First-principles data

tetragonal Al3Hf in I4/mmm, freestanding 1.16-nm-thick (101)-oriented thin film, D022 structure, 13 atomic layers, both faces Al-terminated and cut 0.90 Å above the next Al layer by RPBE on rescaled r2SCAN geometries (remark: not checked against measurements; partly reconstructed from the ideal cut) -> excess energy over the bulk crystal (0 K, surplus atoms referred to Al metal) 0.245 eV/atom, excess energy per nominal surface area (0 K, surplus atoms referred to Al metal) 1.31 J/m²
gas-phase reaction TaMe5 + H2S → TaMe4(SH) + CH4 by transition-state theory on ωB97M-V//PBE0-D3(BJ) (remark: not checked against measurements; the barrier from the reactants' complex may be much higher) -> log10 of the rate per molecule in s⁻¹ under 100 Pa of the co-reactant (200 °C) -2.2, log10 of the rate per molecule in s⁻¹ under 100 Pa of the co-reactant (300 °C) -1.5, log10 of the rate per molecule in s⁻¹ under 100 Pa of the co-reactant (400 °C) -1.0